Simulation summary

Sr$_{2}$ZnGa$_{3}$Al$_{4}$ (P-4m2)
functional: r2SCAN
electrons per atom (filled shells, Zn 3d): 9.9
band centre from the Fermi level (filled shells, Zn 3d): -7.59 eV
electrons per atom (filled shells, Ga 4s): 1.1
band centre from the Fermi level (filled shells, Ga 4s): -6.90 eV
electrons per atom (filled shells, Ga 4p): 2.7
band centre from the Fermi level (filled shells, Ga 4p): -3.00 eV

Ba$_{3}$GeSe$_{4}$ (Pm)
functional: r2SCAN+rVV10
electron mass (along b): 0.27 m_e
electron mass (along a): 1.1 m_e
electron mass (normal to the ab plane): 31 m_e

Mn$_{3}$FePt$_{12}$ (P4/mmm)
functional: r2SCAN
nearest neighbours (Fe–Pt): 2.74 Å
nearest neighbours (Pt–Pt): 2.74 Å
nearest neighbours (Mn–Pt): 2.76 Å

Y$_{7}$Mg$_{2}$Co$_{2}$ (Imm2)
functional: r2SCAN
bulk modulus: 44 GPa

C13H6F4I2N2S (P-1)
functional: r2SCAN+rVV10
mean Bader basin volume (C): 9.6 Å³
mean Bader basin volume (H): 5.8 Å³
mean Bader basin volume (N): 14.1 Å³
mean Bader basin volume (S): 31.2 Å³
mean Bader basin volume (I): 44.4 Å³
mean Bader basin volume (F): 16.0 Å³

TlYCo$_{2}$Cl$_{8}$ (R-3)
functional: r2SCAN+U+rVV10 shifted to the HSE06 gap
refractive index at 589 nm (across c): 1.86
refractive index at 589 nm (along c): 1.88

ordered Sr$_{0.5}$Ca$_{0.5}$Sn$_{2}$ (F-43m)
functional: r2SCAN
absorption of a small sphere in water (400 to 700 nm): 24 μm²/μm³
absorption of a small sphere in water (700 to 1350 nm): 1.7 μm²/μm³

Ba4YZn5 (P4/mmm)
functional: r2SCAN
mean Bader basin volume (Ba): 30.6 Å³
mean Bader basin volume (Y): 19.3 Å³
mean Bader basin volume (Zn): 33.7 Å³

Ca$_{5}$NbN$_{4}$F$_{2}$ (Amm2)
functional: r2SCAN
field gradient Vzz (Nb): 0.72 ×10²¹ V/m²
field gradient's asymmetry (Nb): 0.23
quadrupole coupling size (Nb): 5.60 MHz
highest NQR line (Nb): 0.929 MHz
field gradient Vzz (F): 1.56 ×10²¹ V/m²
field gradient's asymmetry (F): 0.95

Sr$_{4}$IrZn$_{3}$ (Pmm2), 193Ir Mössbauer spectrum
functional: r2SCAN
isomer shift against Ir metal (Ir): 1.57 mm/s

Rb2Pb3Br8 (C2/m)
functional: r2SCAN+rVV10
distance to the next valence band: 0.01 eV

BaZnIn2Sn (Imm2)
functional: r2SCAN
colour CIELAB (L*): 81
colour CIELAB (a*): 1
colour CIELAB (b*): -2
colour CIELAB (C*): 2

Sc2Co3Si4 (Cmce)
functional: r2SCAN
calculated band gap: 0.0 eV

Ac$_{2}$HfO$_{2}$N$_{2}$ (I4/mmm)
functional: r2SCAN
mean electron mass: 0.48 m_e

Zn3Ga3Al (P63/m)
functional: r2SCAN
absorption of a small sphere in water (400 to 700 nm): 1.4 μm²/μm³
absorption of a small sphere in water (700 to 1350 nm): 0.38 μm²/μm³

NaCe$_{2}$(PO$_{4}$)$_{3}$ (Cc)
functional: r2SCAN
energy of formation: -2.9 eV/atom

YAl$_{2}$Sn$_{2}$ (Cmcm)
functional: r2SCAN
width of hyperbolic range: 0.00 eV
mean interband ε2 from 800 to 2500 nm: 82

C$_{5}$H$_{8}$N$_{4}$O$_{4}$ (Cc)
functional: r2SCAN+rVV10
calculated band gap: 3.8 eV

Ti$_{3}$Mo$_{2}$In (P4/mmm)
functional: r2SCAN
permittivity at 633 nm (ε1): 2.3
permittivity at 633 nm (ε2): 24

PbCuF$_{4}$ (I4/mcm)
functional: HSE06
calculated band gap: 4.2 eV

NiIr$_{3}$Si$_{2}$ (Pmc2$_{1}$)
functional: r2SCAN
states at Fermi level with spin-orbit coupling: 0.54 per eV per atom
cohesive energy with spin-orbit coupling: 5.98 eV/atom

ZrTiAl (Cmcm)
functional: r2SCAN
resistivity times mean free path along worst axis: 31.0 ×10⁻¹⁶ Ω m²

Sc$_{2}$TiNiCu$_{2}$Al$_{3}$ (Amm2)
functional: r2SCAN
reflectance (450 nm): 49 %
reflectance (550 nm): 55 %
reflectance (633 nm): 59 %
reflectance (650 nm): 60 %

AgAuSn4 (I-4m2)
functional: r2SCAN
plasma frequency: 7.24 eV
rms Fermi velocity: 10.6 ×10⁵ m/s
resistivity times mean free path: 10.2 ×10⁻¹⁶ Ω m²
lowest plasma frequency: 7.19 eV
highest plasma frequency: 7.33 eV
resistivity times mean free path along best axis: 9.57 ×10⁻¹⁶ Ω m²